Calculated properties

| Crystal | Space group | System | Method | DOS at EF [states/(eV atom)] |
|---|---|---|---|---|
| hexagonal IrAl3 | P6_3/mmc | unsupported (11-20) film with a thickness of 1.07 nm, made, 5 atomic layers | PBEsol + non-self-consistent spin-orbit coupling on rescaled r2SCAN geometries | 0.264 |
| cubic elemental tantalum (Ta) | Im-3m | unsupported Ø 2.04 nm nanowire with [100] axial orientation, made, 60 atoms per repeat | DFT-r2SCAN | 1.15 |